Calculated properties

With r2SCAN, we obtain for V_Ga + H near the interface of an amorphous HfO2 film on amorphous InGa3Zn2O8 (d_int = 3.0 Å (in a-InGa3Zn2O8, from interface #1)) (remark: one site in one model; includes a wider rearrangement of the stack; not checked against measurements) an E_b(H) referenced to H interstitial 4.9 Å inside a-InGa3Zn2O8, bound > 0, E_F = E_C of a-InGa3Zn2O8 of 0.71 eV.